Computed values

Task: estimate the hybrid DFT (HSE06) result for CdSiN2 (I-42d).
Answer: calculated band gap 3.01 eV

Task: estimate the PBEsol+DMFT at 600 K with a fixed double counting result for the manganese iron sulfide Mn2FeS3 (P4/nmm) (double counting: fixed, bands: pbesol, kelvin: 600).
Answer: magnetic ions' share of the states at the poorer edge of the gap by DMFT, taken as 0 if there is no gap or a wide band sets it 0.00 % and mean lasting moment of the Mn atoms by DMFT 4.08 μB

Q: What does r2SCAN+rVV10 give for Pb3PoS2 (R-3m)?
A: The density is 8.34 g/cm³ and the cohesive energy is 3.45 eV/atom.

Task: estimate the DFT (r2SCAN) result for LaLuGa2O6 (C2/c).
Answer: formation energy -2.98 eV/atom

Task: estimate the DFT (r2SCAN) result for the niobium manganese silicide NbMnSi (P-62m).
Answer: states at Fermi level 0.557 per eV per atom

Q: What does DFT (r2SCAN) give for Zn3Fe2GeS8 (Aem2)?
A: The volume is 21.0 Å³/atom.

Task: estimate the DFT (r2SCAN) result for W6Mn23 intermetallic (R-3m).
Answer: largest atomic moment 3.15 μB, magnetisation 0.16 T and size of the spin polarisation at Fermi level 5 %

Task: estimate the hybrid DFT (HSE06) result for Ca2PdIrF8 (P-1).
Answer: calculated band gap 1.64 eV

Q: What does DFT (r2SCAN) give for the manganese zinc carbide Mn2Zn2C (P-3m1)?
A: The bulk modulus is 133 GPa.

Q: What does DFT (r2SCAN) give for the bismuth palladium hafnium oxide Bi2PdHfO6 (P21/c)?
A: The density is 9.12 g/cm³, the energy above competing phases is 51 meV/atom and the cohesive energy is 5.07 eV/atom.

Q: What does DFT (r2SCAN) give for the lithium vanadium oxide LiV6O15 (Cm) (remark: the magnetic order is undecided)?
A: The largest atomic moment is 0.24 μB, the magnetisation is 0.05 T, the size of the spin polarisation at Fermi level is 100 % and the lead of parallel spins over the best other order is -0.5 meV per magnetic atom.

Task: estimate the r2SCAN+rVV10 result for CsBa3PbBi intermetallic (Pmc21).
Answer: formation energy -0.81 eV/atom

Q: What does r2SCAN+rVV10 give for CaBr2F8 (P4/mcc)?
A: The net magnetic moment is 0.00 μB/atom.

Q: What does DFT (r2SCAN) give for the samarium silver uranium oxide SmAgUO5 (P-1) (remark: 4f levels left out)?
A: The calculated band gap is 1.57 eV.

Q: What does DFT (r2SCAN) give for Ni3GaAl (C2/m)?
A: The shear modulus is 66 GPa and the Young's modulus is 177 GPa.

Task: estimate the a test of r2SCAN+rVV10's magnetic order (no splitting calculated) result for Co2TeBr2 (I-4m2).
Answer: mean altermagnetic splitting in HSE06 0.000 eV